Computed values

Crystal & Symmetry & Case & Functional & Remark & Result \\
\hline
InP & F-43m & slip by 1/2[1-10] on (111), in the shuffle set, under 2% tensile biaxial strain in the plane & r²SCAN & not checked against measurements & unstable stacking fault energy γ_usf with relaxation only normal to the slip plane 1065 mJ/m²; fraction of the full slip at which the generalized stacking fault energy peaks, relaxed only along the normal 0.5; ideal shear strength (atoms relaxed only normal to the slip plane) 8.41 GPa \\
scission of surface-bound Al(CH3)F2 into surface-bound AlF2 and CH3 on Mo(110) & - & - & harmonic transition-state theory on r2SCAN+rVV10//rev-vdW-DF2 & the same calculation in rev-vdW-DF2 missed its lab check on barriers; no saddle, as the path falls straight to the products & log10 of the forward rate constant in s⁻¹ at 200 °C 12.0; log10 of the forward rate constant in s⁻¹ at 300 °C 11.9; log10 of the forward rate constant in s⁻¹ at 400 °C 11.9; base-10 logarithm of the per-site reverse rate constant in s⁻¹ at 300 °C and unit coverages 9.4; log10 of the reaction probability per gas-surface collision at 300 °C 0.0 \\
SiCl4(ads) → SiCl3(ads) + Cl(ads) on NiSi(010) (Ni/Si termination, b < a < c) & - & - & harmonic transition-state theory on rev-vdW-DF2 & this method missed its lab check on barriers & log10 of the forward rate constant in s⁻¹ at 200 °C 7.4; log10 of the forward rate constant in s⁻¹ at 300 °C 8.2; log10 of the forward rate constant in s⁻¹ at 400 °C 8.8; base-10 logarithm of the per-site reverse rate constant in s⁻¹ at 300 °C and unit coverages -2.8; log10 of the reaction probability per gas-surface collision at 300 °C -4.4 \\
an O vacancy in amorphous InGaZnO4 of low density (5.24 g/cm³) & - & 168-atom sample no. 4 & HSE & a learned potential made the glass; not checked against measurements; the RPA puts such levels lower in energy & depth of the thermodynamic transition level ε(+2/0) below the CBM, using the most stable site for each charge -0.16 eV \\
rock salt Al0.67Sc0.33N with Gd on 12.5% of the cation sites & - & stress-free, one quasi-random Al26Sc16Gd6N48 cell & HSE06 on r2SCAN+rVV10 geometries & not checked against measurements; 4f levels left out & ΔE_v relative to wurtzite (anion alignment) 1.04 eV; CBM offset from the wurtzite phase with alignment at the anions -1.15 eV \\
α-Al2O3 & - & C_Al–H_i pair, charge +1, spin 1/2, about C1 symmetry, nucleus: Al with 6 O at 1.76 to 2.17 Å, 3.14 Å from the atom with the most spin & DD-PBE0 on HSE06 geometries & this charge is never the stable one; the isotropic part lacks core polarization & ²⁷Al isotropic hyperfine coupling constant 12.6 MHz; axial hyperfine coupling constant b of ²⁷Al with A∥ = a + 2b 1.38 MHz \\
T-phase (P4mm) PbTiO3 (001) layer between two grounded Pt (001) contacts & - & 17 cation planes thick, ending in PbO, fcc Pt strained to fit the film, abrupt single-domain model, planes counted from the interface that the polarization points away from & r2SCAN+rVV10 & not checked against measurements & cation–anion polar displacement along the film normal in cation plane 13 0.45 Å; cation–anion polar displacement along the film normal in cation plane 14 0.33 Å; cation–anion polar displacement along the film normal in cation plane 15 0.46 Å; cation–anion polar displacement along the film normal in cation plane 16 0.33 Å; cation–anion polar displacement along the film normal in cation plane 17 0.47 Å \\
a-InGaZnO (In:Ga:Zn = 2:2:1) & - & O atom (bonded to 2 In and 1 Ga; 3.60 Å from the defect) at interstitial H (charge -1; as a hydroxyl; nearest metals Ga at 2.3 Å, In at 2.6 Å, In at 2.7 Å, Ga at 2.7 Å and In at 2.9 Å) & r²SCAN & such values missed their lab check; a learned potential made the glass; the structure isn't a minimum in HSE06; metals trap two of the electrons, and in HSE06 such forms are almost never as stable as charge +1; the sign means little, as η is near 1 & ¹⁷O quadrupole coupling C_Q (eQV_zz/h) 2.85 MHz; quadrupolar asymmetry 0.91 \\
Rh & Fm-3m & free-standing 0.66 nm thick (111) film, 3 atomic layers, with 8 N atoms/nm² adsorbed in an ordered layer on the top face, 300 K, current along [1-21] & RPBE on rescaled r2SCAN geometries & not checked against measurements; functionals differ widely on its moments & ballistic conductance per unit width at E − E_F = -0.2 eV 12.6 G₀/nm; ballistic conductance per unit width at E − E_F = -0.1 eV 12.4 G₀/nm; ballistic conductance per unit width at E − E_F = +0.1 eV 11.0 G₀/nm; ballistic conductance per unit width at E − E_F = +0.2 eV 11.6 G₀/nm \\
zinc-blende AlAs & F-43m & point defect S_As, +1 charge state, 1 × 10²⁰ defects per cm³, excluding phonon scattering by free carriers & HSE06 (partly with r2SCAN force constants) + T-matrix and Boltzmann transport & the same calculation in r2SCAN missed its lab check on dopants that give free carriers; the defect's scattering is probably a little low & lattice thermal conductivity at 300 K with defect scattering from force-constant changes only 82.3 W/(m K) \\
3C-GaP & - & point defect H_i, charge 0, spin 1/2, about C3v symmetry, nucleus: Ga with 4 P at 2.36 Å, 3.87 Å from the atom with the most spin, mean of 3 alike & DD-PBE0 on HSE06 geometries & this charge is never the stable one; the isotropic part lacks core polarization & gallium-69 contact hyperfine constant 61.5 MHz; anisotropic part (A∥ − a_iso)/2 of the ⁶⁹Ga hyperfine interaction 3.47 MHz \\
PbPd2Lu2 & P4/mbm & at the r2SCAN equilibrium geometry & r2SCAN + Boltzmann transport with a constant mean free path & not checked against measurements & transverse orbital magnetoresistance Δρ/ρ at Bλ = 100 T nm (averaged over three axes) 1.5 %; transverse orbital magnetoresistance Δρ/ρ at Bλ = 1000 T nm (averaged over three axes) 36 %; orbital contribution to the longitudinal magnetoresistance at Bλ = 100 T nm, averaged over x, y and z 0.64 %; orbital contribution to the longitudinal magnetoresistance at Bλ = 1000 T nm, averaged over x, y and z 9.2 % \\
hydrogen interstitial defect in a-In-Ga-O, In/Ga = 3/1 & - & mean of the values at the individual sites & HSE06 (relaxed in HSE06) & a learned potential made the glass; not checked against measurements; leaves out levels buried in the valence band, so may be too shallow; some of its traps are shallow in r2SCAN, and may ionise in a larger cell & filled Kohn-Sham defect level relative to the conduction band minimum (charge -1, as a hydroxyl beside two trapped electrons) -0.84 eV \\
Ru(0001)-(2×2) with 0.25 ML of O in hcp sites & - & F atom (bonded to C; one of 6 alike) of intact adsorbed hexafluoroacetylacetone (enol), adsorbed at an areal density of 0.99/nm² & r2SCAN ΔSCF on r2SCAN+rVV10 geometries & its lab check passed, but had no case like this & F 1s XPS peak position on a Fermi-referenced binding-energy scale calibrated with one measured line 687.23 eV \\
HfSiO4 & I4_1/amd & B_Si–F_O pair, Cs-symmetric defect, net charge 0 & r²SCAN & - & average distance between the defect B atom and 3 neighboring O atoms 1.395 Å; d_min(F–Hf) at the defect 2.081 Å; net integrated spin magnetization 0 μ_B \\
clean W(110) & - & tricarbonyl(trimethylenemethane)ruthenium adsorbed on a full inhibitor layer of ethanol (bound by EtOH → C2H5O* + ½ H2; 6.7 per nm²), lateral cell area 1.48 nm², under 10 Pa of gas & transition-state theory on optB88-vdW//r2SCAN+rVV10 & not checked against measurements; with estimated vibrations & base-10 logarithm of the equilibrium fractional coverage of the intact adsorbate at 250 °C, without reactions -9.4 \\
amorphous In-Ga-Zn oxide (In:Ga:Zn = 1:2:1) & - & In atom (bonded to 5 O at 2.15 to 2.18 Å), defect-free, quenched sample 4 & r²SCAN & such values missed their lab check, which had only other elements; a learned potential made the glass & C_Q(¹¹⁵In) 236 MHz; quadrupolar asymmetry 0.01 \\
gas-phase reaction Ge(CH2Ph)Cl3 → GeCl3 + CH2Ph & - & - & CCSD(T)//PBE0-D3(BJ) & - & bond strength as the dissociation enthalpy at T = 298 K 288.2 kJ/mol \\
m-ZrO2 (011) slab in vacuum (P21/c, 8 cation layers) & - & 1 × (O → 2 F) per face per cell, cell area 38 Å² & r2SCAN+rVV10 & not checked against measurements & out-of-plane distance between metal-ion layers 1 and 2, numbered from each free surface and averaged over the two 1.438 Å; out-of-plane distance between metal-ion layers 2 and 3, numbered from each free surface and averaged over the two 2.205 Å; out-of-plane distance between metal-ion layers 3 and 4, numbered from each free surface and averaged over the two 1.535 Å; out-of-plane distance between metal-ion layers 4 and 5, numbered from each free surface and averaged over the two 2.163 Å \\
gas-phase dissociative electron attachment e⁻ + tfac → CH3C(O)CHCO⁻ + CF3 & - & parent molecule: the neutral radical of the trifluoroacetylacetonato ligand & B2GP-PLYP-D3(BJ)//ωB97X-D3(BJ) & not checked against measurements & thermodynamic threshold (T = 0 K) 0.27 eV \\
the gas-phase protolysis MoOF4 + CH3OH → MoO(CH3O)F3 + HF & - & - & ωB97M-V//ωB97X-D3(BJ) & this method missed its lab check on transition metals' reaction enthalpies & Δ_rH(298 K) -4.4 kJ/mol; Gibbs free energy of reaction at 100 °C and 1 bar -3.4 kJ/mol; Gibbs free energy of reaction at 200 °C and 1 bar -2.8 kJ/mol; Gibbs free energy of reaction at 300 °C and 1 bar -2.2 kJ/mol; Gibbs free energy of reaction at 400 °C and 1 bar -1.7 kJ/mol \\
amorphous SiO2 surface with an OH density of 4.1 nm⁻² & - & reaction OH* + Si(nBu)(OH)3 → C4H11O3Si* + H2O (Si(nBu)(OH)3 = butyltrihydroxysilane), simulation cell cross-section 1.45 nm² & ωB97M-V//r2SCAN+rVV10 & r2SCAN+rVV10 missed its lab check on barriers; one patch of a glass that a learned potential made; the adsorbed and transition states count from slightly different forms of the surface; the reference surface relaxed to a lower form; the slab has a lower form & activation energy E_a referenced to the adsorbed state 1.53 eV \\
AlN(0001) with NH2 on three of every four top Al atoms and NH3 on the fourth, with adsorbed PH3 & - & non-dissociative adsorption, θ = 1.00 nm⁻² & r2SCAN+rVV10 & the slab has an unscreened polarization field & surface deformation energy 0.00 eV; E(adsorbate in adsorbed geometry) − E(relaxed free adsorbate) 0.00 eV; interaction energy of the strained adsorbate and surface in the distortion/interaction analysis -0.22 eV; nonlocal dispersion contribution to the adsorption energy -0.12 eV; ΔZPE of adsorption 0.04 eV; highest-frequency harmonic mode of the adsorbate 2408 cm⁻¹ \\
fluorinated rutile SnO2 (110) facet with 9.3 × 10¹⁴ F atoms/cm² & - & reaction Sn* + F* + CH3OH(g) → Sn(OCH3)* + HF(g) at a top Sn atom (originally bonded to 5 O and 1 F), 1.29 nm^2 surface supercell & r2SCAN+rVV10 & not checked against measurements; a state may be metastable; sensitive to the slab's thickness & ligand uptake energy (negative = exothermic) 0.22 eV \\